Calculated properties

[PBEsol on r2SCAN geometries] Ni2Al3 (P-3m1), point defect Fe_Al, the lowest of the inequivalent sites (remark: not checked against measurements): solution energy of Fe relative to bulk Fe and bulk Al = 1.88 eV
[transition-state theory on RPBE with PBEsol's prefactor] single W adatom on Ag-substituted Ru(0001) (Ag in 1/4 of the top layer) (remark: not checked against measurements; the added element's arrangement is assumed; the prefactor is assumed, and may be tenfold off): Γex per path for adatom exchange with a surface atom at 25 °C = 3.9e-21 s⁻¹, Γex per path for adatom exchange with a surface atom at 100 °C = 1.5e-14 s⁻¹, Γex per path for adatom exchange with a surface atom at 250 °C = 5.2e-07 s⁻¹, Γex per path for adatom exchange with a surface atom at 400 °C = 0.0077 s⁻¹
[DFT (r2SCAN)] ordered Hf0.5Zr0.5O2 (Pc), Mg_Hf-C_O pair, an ordered alloy, in its lowest form at each charge (remark: not checked against measurements): lowest principal value of the force dipole tensor at defect charge q = -2, Fermi level at the top of the valence band (positive when it dilates the crystal) = -3.7 eV, elastic dipole tensor, middle principal component, q = -2, EF at VBM, positive if the defect expands the lattice = 15.4 eV, largest elastic dipole eigenvalue at charge -2, Fermi energy at the valence-band maximum (positive if the lattice expands) = 19.6 eV
[rev-vdW-DF2//r2SCAN+rVV10] SiMe3(NMe2) adsorbed on bare rutile GeO2(110), coverage 0.93 per nm², intact (remark: not checked against measurements; depends on the slab's thickness; at best metastable, as a reacted form is lower in r2SCAN+rVV10): binding energy to the surface (negative if bound) = -1.07 eV